First-principles data

BNbO₄ (F-43m), +2% equibiaxial strain in (001) | PBEsol | energy relative to the unstrained structure: 5.237 meV/atom | half-trace of the in-plane stress tensor (compression negative): 2.301 GPa
MgCu₂GeTe₄ (I-42m), +1.5% equibiaxial strain in (001) | PBEsol | energy relative to the unstrained structure: 2.220 meV/atom | half-trace of the in-plane stress tensor (compression negative): 0.838 GPa
NaHClBr (Cm), -0.75% biaxial strain in the (100) plane | PBEsol | energy relative to the unstrained structure: 0.048 meV/atom | half-trace of the in-plane stress tensor (compression negative): -0.045 GPa
Rb4HClBr2 (P2/m), -3% uniaxial strain along [001], other dimensions held | CHGNet 0.3.0+D3(BJ) (machine-learned potential) | energy relative to the unstrained structure: 2.391 meV/atom | uniaxial tensile stress (negative in compression): -0.687 GPa